DFT results

Within r²SCAN, Be at the Ga position (4-fold site) in beta-Ga<sub>2</sub>O<sub>3</sub> (C2/m, no. 12) (1 in 16) is found to have an a-axis length of 12.19 Å, a b of 3.016 Å, a length of lattice vector c of 5.777 Å, an avg. dopant–NN distance (4 neighbors) of 1.686 Å and a relative change in volume per atom of -1.666 %. Sb at the B position in wurtzite BP (1 in 36) was studied in GGA-PBEsol (remark: doubtful), where its ΔE<sub>sub</sub> equals 6.19 eV.